Calculations on K2P3 [Fddd] with HSE06 hybrid DFT yield a theoretical electronic band gap of 1.65 eV.
Calculations on orthorhombic Fe2Sn3Sb [Fmm2] with DFT (PBE) yield a maximum atomic magnetic moment μ_max of 2.00 Bohr magnetons, a magnetization of 0.00 T, a modulus of the electron spin polarization P(EF) of 0.0 % and an energy of the lowest non-ferromagnetic order relative to the ferromagnetic state of -1 meV per magnetic atom.